DFT results

alpha-Al2O3 (R-3c), Ta_{Al}, net spin 1 μB at charge +1 and 2 μB at charge 0
functional: DD-r2SCAN
remark: such values missed their lab check
vertical emission energy for recombination of a conduction band electron with the defect in charge state +1: 2.44 eV
vertical optical ionization energy, electron to the conduction band, initial charge state 0: 4.91 eV
photon energy of vertical emission on hole capture at charge 0, if radiative: 5.24 eV
vertical photoionization energy for hole emission from charge state +1: 7.71 eV

quartz (SiO2) (P3221), Tc_{Si}, net spin 2 μB at charge +1 and 1 μB at charge 0
functional: DD-r2SCAN
remark: the spin is unsure; such values missed their lab check
vertical emission energy for recombination of a conduction band electron with the defect in charge state +1: 4.37 eV
vertical optical ionization energy, electron to the conduction band, initial charge state 0: 6.95 eV
photon energy of vertical emission on hole capture at charge 0, if radiative: 3.64 eV
vertical photoionization energy for hole emission from charge state +1: 6.22 eV

4H-SiC, Fe_{Si}, on the hexagonal site of Si, net spin 3 μB at charge +1 and 4 μB at charge 0
functional: HSE
remark: the spin is unsure; such energies were too low in their lab check
vertical emission energy for recombination of a conduction band electron with the defect in charge state +1: 2.37 eV
vertical optical ionization energy, electron to the conduction band, initial charge state 0: 2.95 eV
photon energy of vertical emission on hole capture at charge 0, if radiative: 0.19 eV
vertical photoionization energy for hole emission from charge state +1: 0.77 eV

monoclinic HfO2 (P21/c), (Ti_{Hf}–N_{i}) defect complex, net spin 1 μB at charge +2 and 0 μB at charge +1
functional: r²SCAN
remark: a lower electronic state was found; such energies were too low in their lab check
vertical emission energy for recombination of a conduction band electron with the defect in charge state +2: 1.39 eV

β-Si3N4, (Ge_{Si}–Hf_{Si}) defect complex, net spin 1 μB at charge -1 and 0 μB at charge -2, in a metastable form at charge -1
functional: HSE
remark: it has rearranged away from the named sites; one charge is never the lowest (negative U); such energies were too low in their lab check
vertical emission energy for recombination of a conduction band electron with the defect in charge state -1: 1.48 eV
vertical optical ionization energy, electron to the conduction band, initial charge state -2: 4.28 eV
photon energy of vertical emission on hole capture at charge -2, if radiative: 1.48 eV
vertical photoionization energy for hole emission from charge state -1: 4.29 eV

tetragonal SrTiO3 (I4/mcm), Ag on Ti's site, net spin 1 μB at charge 0 and 2 μB at charge -1
functional: HSE
remark: one charge is never the lowest (negative U); depends on the cell's size; may include a distortion of the host itself; such energies were too low in their lab check
vertical emission energy for recombination of a conduction band electron with the defect in charge state 0: 1.27 eV
vertical photoionization energy for hole emission from charge state 0: 2.08 eV

zinc blende GaAs (F-43m), Bi_{Ga}, net spin 0 μB at charge +2 and 1 μB at charge +1
functional: HISS
remark: such values missed their lab check
vertical emission energy for recombination of a conduction band electron with the defect in charge state +2: 1.07 eV
vertical optical ionization energy, electron to the conduction band, initial charge state +1: 1.36 eV
photon energy of vertical emission on hole capture at charge +1, if radiative: 0.36 eV
vertical photoionization energy for hole emission from charge state +2: 0.65 eV

ordered Hf0.5Zr0.5O2 (Pc), Sc_{Hf}, net spin 1 μB at charge 0 and 0 μB at charge -1
functional: HISS
remark: the same atoms are lower as another defect; such values missed their lab check
vertical emission energy for recombination of a conduction band electron with the defect in charge state 0: 3.78 eV

rutile TiO2, Co_{Ti}, net spin 4 μB at charge -1 and 3 μB at charge -2
functional: HISS
remark: the spin is unsure; depends on the cell's size; the host also self-traps holes; such values missed their lab check
photon energy of vertical emission on hole capture at charge -2, if radiative: 0.66 eV
vertical photoionization energy for hole emission from charge state -1: 2.49 eV

wurtzite ZnO (P63mc), (F_{O}–v_{Zn}) defect complex, net spin 2 μB at charge +1 and 1 μB at charge 0
functional: HISS
remark: such values missed their lab check
vertical emission energy for recombination of a conduction band electron with the defect in charge state +1: 1.47 eV
vertical photoionization energy for hole emission from charge state +1: 1.99 eV

diamond (C), S_{C}, net spin 0 μB at charge +2 and 1 μB at charge +1
functional: HISS
remark: such values missed their lab check
vertical emission energy for recombination of a conduction band electron with the defect in charge state +2: 2.68 eV
vertical optical ionization energy, electron to the conduction band, initial charge state +1: 3.72 eV
photon energy of vertical emission on hole capture at charge +1, if radiative: 2.30 eV
vertical photoionization energy for hole emission from charge state +2: 3.34 eV

alpha-GaN, (Al_{Ga}–H_{i}) defect complex, net spin 1 μB at charge 0 and 0 μB at charge -1
functional: HSE
remark: one charge is never the lowest (negative U); the pair isn't bound at some charges; such energies were too low in their lab check
vertical emission energy for recombination of a conduction band electron with the defect in charge state 0: 0.20 eV
vertical optical ionization energy, electron to the conduction band, initial charge state -1: 2.25 eV
photon energy of vertical emission on hole capture at charge -1, if radiative: 0.96 eV
vertical photoionization energy for hole emission from charge state 0: 3.02 eV